Simulation summary

HSE06 gives monoclinic MnAmOTe2 (space group C2/m) a theoretical band gap of 0.0 eV.
HSE06 predicts that orthorhombic Fe2WO6 (space group Pnnm) has a theoretical band gap of 3.2 eV.
r2SCAN predicts that tetragonal Gd4Co3Ga16 (space group P4/mmm) has a theoretical band gap of 0.0 eV.
HSE06 gives triclinic C20H13Br2P (space group P-1) a theoretical band gap of 3.8 eV.
HSE06 predicts that CsNa3(NO3)4 (space group R32) has a theoretical band gap of 4.8 eV.
HSE06 gives triclinic C18H18GeSn (space group P-1) a theoretical band gap of 5.0 eV.
r²SCAN+rVV10 gives triclinic C14H22Cu3O16S2 (space group P-1) a theoretical band gap of 1.5 eV.
GW (G0W0@r²SCAN) predicts that monoclinic SrSnSiO5 (space group C2/c) has a theoretical band gap of 6.1 eV.
r2SCAN gives tetragonal SrY (space group P4/nmm) a theoretical band gap of 0.0 eV.
HSE06 predicts that RbSb4F13 (space group I4/m) has a theoretical band gap of 6.1 eV.
r2SCAN predicts that orthorhombic MnIr2Al8 (space group Immm) has a theoretical band gap of 0.0 eV.
r2SCAN gives trigonal Mg6Ag10Zn (space group P-31m) a theoretical band gap of 0.0 eV.
HSE06 gives monoclinic ZnCoF5 (space group P2_1/c) a theoretical band gap of 4.2 eV.
HSE06 predicts that tetragonal Ag3Cl2F (space group I4/mmm) has a theoretical band gap of 2.1 eV.
r2SCAN gives tetragonal BaCoZn2Ge (space group P4/mmm) a theoretical band gap of 0.0 eV.
HSE06 predicts that orthorhombic MgScInS4 (space group Imma) has a theoretical band gap of 1.7 eV.
HSE06 predicts that AgTeS2O8 (space group C2/m) has a theoretical band gap of 2.1 eV.
HSE06 gives orthorhombic BiCu3Se4 (space group Pmn2_1) a theoretical band gap of 0.0 eV.
r2SCAN predicts that ZrPd9Cu2 (space group P4/mmm) has a theoretical band gap of 0.0 eV.
r2SCAN predicts that MgAg2Au3 (space group Cmmm) has a theoretical band gap of 0.0 eV.
HSE06 predicts that orthorhombic Ag2RhF5 (space group Cmcm) has a theoretical band gap of 2.6 eV.
HSE06 gives orthorhombic C4H2ClN3O2 (space group Pna2_1) a theoretical band gap of 4.0 eV.
r2SCAN gives monoclinic Cs2RbHg3F12 (space group C2) a theoretical band gap of 0.2 eV.
HSE06 predicts that triclinic ZnGa2TeSe3 (space group P1) has a theoretical band gap of 2.2 eV.